DFT results

Cu2MgSnS4 in #121 / r²SCAN / optical dielectric constant calculated with r2SCAN: 7.20
CdAl4As4S in I-4 / r²SCAN / mass density: 3.96 g/cm³ / cohesion energy: 3.60 eV/atom
PtAg2 in #164 / r²SCAN / formation energy: -0.06 eV/atom
Rb2K2OBr2 in #139 / r2SCAN+rVV10 / calculated energy band gap: 1.23 eV
Er3ZrN4 in Cmmm / r²SCAN / average volume per atom: 13.3 Å^3/atom
AlAsO4·H2O in #2 / HSE06 / calculated energy band gap: 5.82 eV
ScB3O6 in #5 / derived from r2SCAN and from AFQMC on cohesion (with the RPA's size correction) / E_coh/V (AFQMC): 0.588 eV/Å³
V2GaN in #194, (10-13) surface plane / r²SCAN / work function Φ: 4.17 eV
cubic TaC / r2SCAN, Reuss's bound at 300 K / bulk modulus in the Reuss approximation at room temperature from the r2SCAN meta-GGA: 329.0 GPa [experimental value: bulk modulus = 330 GPa]
Sr2ZnInSn2 in #194 / r²SCAN / shear modulus μ: 21.5 GPa / Young modulus: 54.2 GPa
GeSi7 in #160 / HSE06 / calculated Eg (direct): 1.99 eV
Ni3Fe2(SeO3)6·2H2O in #2 / r2SCAN+U+rVV10 / maximum magnetic moment on an individual atom: 3.95 Bohr magnetons / spontaneous magnetization: 0.00 T / energy gain of the FM state over the most stable alternative spin configuration: -18 meV per magnetic atom
Y2Se3 in #70 / diffusion Monte Carlo on cohesion (with LDA's fixed nodes, against r2SCAN+rVV10) / cohesive energy correction ΔE_coh from diffusion quantum Monte Carlo: 0.02 eV/atom
C12N2Br2F8 in #14, (100) surface plane / r2SCAN+D4 / surface energy σ: 0.09 J/m²
La2Mn3Cu9As7 in #174 / r²SCAN / formation energy: -0.48 eV/atom
ScTaC in #164 / r²SCAN / mass density: 8.55 g/cm³ / E_hull (compound itself excluded from the hull): 4 meV per atom / cohesion energy: 7.17 eV/atom / density of states at the Fermi level: 0.36 per eV per atom